First-principles data

The (001) surface of TaCo2B4 [Immm] (6.2 Å film) was studied in DFT-PBEsol, where its surface formation energy equals 2.89 J/m^2. Within r²SCAN+SOC, the (10-11) surface of Ti2Pt3Zn2 [R-3m] (11.2 Å film) is found to have a surface formation energy of 1.89 J/m^2. Within DFT (r2SCAN), the (010) surface of monoclinic GaAl3P2Sb2 [Cm, #8] (8.2 Å film) is found to have a surface formation energy of 0.69 J/m^2. The (11-20) surface of hexagonal Ag3Al [P-6m2, #187] (8.7 Å film) was studied in AM05 (remark: doubtful: it includes the strain energy of another functional's geometry), where its surface formation energy equals 1.32 J/m^2.